DFT-PBEsol gives barium-doped Hf0.5Zr0.5O2 in the polar Pca2_1 phase, Ba on 3.12% of cation sites with compensating V_O on 1.56% of O sites ((001)-oriented film at -2% epitaxial strain, biaxial, one Zr16Hf15BaO63 special quasirandom structure, uniform switching through the Pbcm phase, oxygen ions passing through the cation planes) (remark: the same calculation in r2SCAN+rVV10 missed its lab check; real films switch at far lower fields) a forward intrinsic coercive field (maximum-slope estimate from the switching path) of 17.8 MV/cm and an intrinsic coercive field from max. dE/dP along the path, backward switching of 20.1 MV/cm.